Sr2MgTeO6 (#12), missing strontium atom, under the most favorable growth conditions for the defect by r2SCAN with HSE06 band edges => midgap formation energy 1.31 eV
rhombohedral BaCN2, missing nitrogen atom, under the most favorable growth conditions for the defect by r2SCAN with HSE06 band edges (remark: further charges may be stable; By its imaginary polar vibration the perfect crystal would distort at 0 K, and these numbers are for the undistorted form) => midgap formation energy -0.75 eV